CdAg2SiSe2S2 (space group C2) / G0W0 from r2SCAN, with spin-orbit coupling where it matters, averaged at 300 K, over all directions / average electron effective mass (G0W0) 0.187 m₀
TiSn2O6 (space group P42/mnm) / G0W0 from r2SCAN, with spin-orbit coupling where it matters, averaged at 300 K, over all directions / average electron effective mass (G0W0) 1.046 m₀
galena (PbS) (space group Fm-3m) / G0W0 from r2SCAN, with spin-orbit coupling where it matters, averaged at 300 K, over all directions / average electron effective mass (G0W0) 0.115 m₀
monoclinic rubidium tantalate (space group C2/m) / G0W0 from r2SCAN, with spin-orbit coupling where it matters, averaged at 300 K, over all directions / average electron effective mass (G0W0) 4.23 m₀
BaSrHfZrO6 (space group F-43m) / G0W0 from r2SCAN, with spin-orbit coupling where it matters, averaged at 300 K, over all directions / average electron effective mass (G0W0) 0.543 m₀
InAgGeSe4 (space group I-4) / G0W0 from r2SCAN, with spin-orbit coupling where it matters, averaged at 300 K, over all directions / average electron effective mass (G0W0) 0.172 m₀
GaInAg2Se4 (space group I-4), start: r²SCAN, carriers: electrons / G0W0 from r2SCAN, with spin-orbit coupling where it matters, averaged at 300 K, over all directions / average electron effective mass (G0W0) 0.112 m₀
tetraindium tritelluride (space group Pnnm) / G0W0 from r2SCAN, with spin-orbit coupling where it matters, averaged at 300 K, over all directions / average electron effective mass (G0W0) 0.171 m₀
Ti3Sr2O8 (space group C2/m), start: r²SCAN, carriers: electrons / G0W0 from r2SCAN, with spin-orbit coupling where it matters, averaged at 300 K, over all directions / average electron effective mass (G0W0) 0.80 m₀
Ag2HgGeSeS3 (space group Pmn21), start: r²SCAN, carriers: electrons / G0W0 from r2SCAN, with spin-orbit coupling where it matters, averaged at 300 K, over all directions / average electron effective mass (G0W0) 0.141 m₀
SnTiO4 (space group Cmmm) / G0W0 from r2SCAN, with spin-orbit coupling where it matters, averaged at 300 K, over all directions / average electron effective mass (G0W0) 0.75 m₀
Nb2SrO4 (space group Pbcm) / G0W0 from r2SCAN, with spin-orbit coupling where it matters, averaged at 300 K, over all directions / average electron effective mass (G0W0) 0.807 m₀
layered perovskite strontium pyroniobate (space group Cmc2_1) / G0W0 from r2SCAN, with spin-orbit coupling where it matters, averaged at 300 K, over all directions / average electron effective mass (G0W0) 1.34 m₀
BiInSe (space group Pnma) / G0W0 from r2SCAN, with spin-orbit coupling where it matters, averaged at 300 K, over all directions / average electron effective mass (G0W0) 0.14 m₀
Ag2SiP2 (space group I-42d) / G0W0 from r2SCAN, with spin-orbit coupling where it matters, averaged at 300 K, over all directions / average electron effective mass (G0W0) 0.196 m₀
BiInTe (space group Pnma) / G0W0 from r2SCAN, with spin-orbit coupling where it matters, averaged at 300 K, over all directions / average electron effective mass (G0W0) 0.198 m₀
Ga4Se3S (space group P63mc) / G0W0 from r2SCAN, with spin-orbit coupling where it matters, averaged at 300 K, over all directions / average electron effective mass (G0W0) 0.261 m₀
orthorhombic lanthanum tantalate / G0W0 from r2SCAN, with spin-orbit coupling where it matters, averaged at 300 K, over all directions / average electron effective mass (G0W0) 1.76 m₀
chalcopyrite SnBeAs2 / G0W0 from r2SCAN, with spin-orbit coupling where it matters, averaged at 300 K, over all directions / average electron effective mass (G0W0) 0.317 m₀
potassium tetratitanate (space group C2/m) / G0W0 from r2SCAN, with spin-orbit coupling where it matters, averaged at 300 K, over all directions / average electron effective mass (G0W0) 2.97 m₀
SnTe (space group Pnma) / G0W0 from r2SCAN, with spin-orbit coupling where it matters, averaged at 300 K, over all directions / average electron effective mass (G0W0) 0.188 m₀
Au2CdGeS4 (space group Pna2_1) / G0W0 from r2SCAN, with spin-orbit coupling where it matters, averaged at 300 K, over all directions / average electron effective mass (G0W0) 0.657 m₀
HgAgSbSe2 (space group P2_1/m) / G0W0 from r2SCAN, with spin-orbit coupling where it matters, averaged at 300 K, over all directions / average electron effective mass (G0W0) 0.363 m₀
HgAg2GeS4 (space group Pna2_1) / G0W0 from r2SCAN, with spin-orbit coupling where it matters, averaged at 300 K, over all directions / average electron effective mass (G0W0) 0.158 m₀